Simulation summary

| formula | symmetry | case | method | remark | energy of substitution [eV] |
|---|---|---|---|---|---|
| enargite-type copper(I) tetrathiophosphate | - | substitutional tellurium impurity at the sulfur site (site 1 of 3), site fraction 1/16 | PBEsol+D3(BJ) | doubtful: it includes the strain energy of another functional's geometry | 1.75 |
| lithium niobite | R3m | substitutional tantalum impurity at the niobium site, site fraction 1/13 | hybrid DFT (HSE06) | doubtful: it includes the strain energy of another functional's geometry | 0.05 |
| IrPt2Al3 | Fmmm | Zn substituting for Al (next to 4 Al, 2 Ir and 6 Pt), 1 in 12 | DFT (PBEsol) | - | 0.72 |
| V2W3N5 | P-6m2 | substitutional niobium impurity at the vanadium site, site fraction 1/8 | DFT (r2SCAN) | doubtful: the cells may differ in a second way, such as a distortion that only some of them made, so their differences needn't come from the stated change | 0.20 |
| Si4CGe3 | I-42m | P substituting for C, 1 in 8 | hybrid DFT (HSE06) | doubtful: it includes the strain energy of another functional's geometry | -0.21 |
| SrRu4Sb12 | Im-3 | Ge substituting for Sb, 1 in 24 | DFT (LDA) | doubtful: it includes the strain energy of another functional's geometry | 0.69 |
| Sb4STe5 | Pm | substitutional bromine impurity at the tellurium site (site 2 of 5), site fraction 1/20 | r2SCAN+D3(BJ) | doubtful | -0.49 |
| Ti3Pd5 | P4/mmm | substitutional lithium impurity at the titanium site (next to 9 Pd and 5 Ti), site fraction 1/12 | r2SCAN+rVV10 | - | 0.70 |
| MgHgO2 | R-3m | substitutional copper impurity at the magnesium site, site fraction 1/13 | hybrid DFT (HSE06) | doubtful: it includes the strain energy of another functional's geometry | 4.85 |
| PtPd9Sn2 | P4/mmm | substitutional indium impurity at the tin site, site fraction 1/4 | hybrid DFT (HSE06) | doubtful: it includes the strain energy of another functional's geometry | 0.08 |
| Mg2CdSe3 | Cc | As substituting for Se (site 2 of 3), 1 in 18 | hybrid DFT (HSE06) | doubtful: it includes the strain energy of another functional's geometry | 2.91 |
| ZrSnS4 | Pmn21 | Mo substituting for Sn, 1 in 4 | DFT (LDA) | doubtful: it includes the strain energy of another functional's geometry | -0.83 |
| BaMg2Si2 | I4/mmm | substitutional yttrium impurity at the barium site, site fraction 1/5 | PET-OMat-S (machine-learned potential) | - | 0.45 |
| Ti3TaC2 | P63/mmc | substitutional nitrogen impurity at the carbon site, site fraction 1/16 | DFT (r2SCAN) | - | -2.18 |
| SrThBr6 | - | substitutional iodine impurity at the bromine site (next to 2 Th) in a sheet, site fraction 1/24 | DFT (PBEsol) | - | 0.57 |
| In7AlP4As4 | Cm | Sb substituting for P (site 2 of 4), 1 in 12 | DFT (LDA) | doubtful: it includes the strain energy of another functional's geometry | 0.45 |
| D024 TiPt3 | P63/mmc | substitutional lanthanum impurity at the titanium site (site 2 of 2), site fraction 1/8 | r2SCAN+SOC | doubtful: it includes the strain energy of another functional's geometry | 1.13 |
| NiBiTe | Pmn21 | substitutional aluminum impurity at the nickel site, site fraction 1/8 | MACE-MPA-0 (machine-learned potential) | - | 0.47 |
| MgCd3Te4 | Pmm2 | substitutional manganese impurity at the cadmium site (site 1 of 2), site fraction 1/12 | DFT (r2SCAN) | - | -0.06 |
| Cd8SeTe7 | P3m1 | P substituting for Te (site 1 of 7), 1 in 21 | DFT (LDA) | doubtful: it includes the strain energy of another functional's geometry | 1.49 |
| BaPdGeSi2 | I4mm | As substituting for Ge, 1 in 5 | hybrid DFT (HSE06) | doubtful: it includes the strain energy of another functional's geometry | -0.40 |
| Sc2HfIn | P4/mmm | Lu substituting for Sc, 1 in 16 | GAM | doubtful: it includes the strain energy of another functional's geometry | 0.26 |
| Ru3CoAl4 | P4/mmm | substitutional nickel impurity at the cobalt site, site fraction 1/4 | DFT (r2SCAN) | - | -0.45 |
| β-selenious anhydride | Pmc21 | substitutional silver impurity at the selenium site (site 2 of 2), site fraction 1/8 | rVV10 | doubtful | 2.85 |